Simulation summary

Calculations on monoclinic PdAu (space group P2/m) with EAM (force field) yield a volume of 15.8 Å³/atom.